Calculated properties

According to DD-PBE0 on HSE06 geometries, W incorporated on the Ga sublattice (W<sub>Ga</sub>) in α-gallium nitride (charge +2, spin 1/2, about Cs symmetry, nucleus: Ga with 4 N at 1.91 to 2.06 Å, 3.2 Å from the atom with the most spin, mean of 2 alike) (remark: the isotropic part lacks core polarization) has a gallium-69 contact hyperfine constant of 30.3 MHz and a ⁶⁹Ga anisotropic hyperfine parameter b (A∥ = a + 2b) of 1.33 MHz.